Calculated properties

the reactant complex of the gas-phase oxidative addition CuCp + HCl → CuHCpCl, singlet by ωB97X-D3(BJ) -> interatomic distance R(Cl-H) for the bond cleaved during the reaction 1.29 Å, Cl–H Mayer BO (bond cleaved in the reaction) 0.95, distance between the Cu and Cl atoms that become bonded in the reaction 2.24 Å, Cu-Cl Mayer bond order (bond formed by the reaction) 0.45, distance between the Cu and H atoms that become bonded in the reaction 2.79 Å, Cu-H Mayer bond order (bond formed by the reaction) 0.00
transition-state structure for vapor-phase formation of NH3 and SiCl(NH2)3 from HCl and Si(NH2)4, singlet path, step 2 of 2; second reactant: a molecular model of an amino group; surface modeled: silicon nitride by ωB97X-D3(BJ) (remark: another of the model's groups binds in the highest saddle, which may lie too low) -> additional inter-reactant Cl–H bond distance 2.16 Å, Cl-H Mayer bond order (extra bond between the reactants) 0.14, sum of Hirshfeld charges on the atoms of the first reactant -0.27 e